[r2SCAN+U] Cs₂AgPuI₆ (#12): ΔHf = -1.41 eV per atom
[r2SCAN meta-GGA] Sc₂Ni₃Ga₅ (#36): ΔHf = -0.58 eV per atom